| Crystal | System | Method | Spin population summed over all Cu atoms [electrons] | Spin population summed over all Hf atoms [electrons] | Spin population summed over all O atoms [electrons] | Spin population summed over all Sr atoms [electrons] |
|---|---|---|---|---|---|---|
| m-HfO₂ | strontium–copper complex (Sr_Hf–Cuᵢ), charge state 0, total spin 1/2, approximate point group C1 | r²SCAN on HSE06 geometries | 0.56 | -0.01 | 0.45 | 0.00 |